Simulation summary

A-type La2O3, Cu dopant on a La site, +1 charge state, S = 1/2, symmetry close to C1; HSE06 (remark: a lower, rearranged state exists); total copper spin population: 0.00 electrons; total lanthanum spin population: -0.01 electrons; total oxygen spin population: 1.01 electrons
ZnO (zinc oxide), Cu–Li defect pair (Cu_Zn–Li_i), +1 charge state, S = 1/2, symmetry close to C1; r²SCAN on HSE06 geometries; total copper spin population: 0.65 electrons; total lithium spin population: 0.00 electrons; total oxygen spin population: 0.32 electrons; total zinc spin population: 0.03 electrons
monoclinic HfO2 in P21/c, La–Cu defect pair (La_Hf–Cu_i), -1 charge state, S = 1/2, symmetry close to C1; PBEsol on HSE06 geometries (remark: this charge is never the stable one); total copper spin population: 0.26 electrons; total hafnium spin population: 0.35 electrons; total lanthanum spin population: 0.00 electrons; total oxygen spin population: 0.39 electrons
low quartz (SiO2), Ge–Cu defect pair (Ge_Si–Cu_i), +2 charge state, S = 1/2, symmetry close to C1; PBEsol on HSE06 geometries; total copper spin population: 0.60 electrons; total germanium spin population: 0.00 electrons; total oxygen spin population: 0.39 electrons; total silicon spin population: 0.00 electrons